Simulation summary

DFT (r2SCAN) predicts that Mo2Co5Rh [Amm2] (remark: metallic, and in good metals electrons carry most of the heat) has a Pugh's ratio B/G of 1.94, a compressional wave velocity of 6.22 km/s, a shear sound velocity of 3.44 km/s, a mean sound speed of 3.83 km/s, a Debye temperature (ΘD) of 498 K and a κ_min of 1.4 W/m-K.

r²SCAN+rVV10 gives VCr2Te6 [No. 12] a D(EF) with spin-orbit interaction of 0.41 per eV per atom.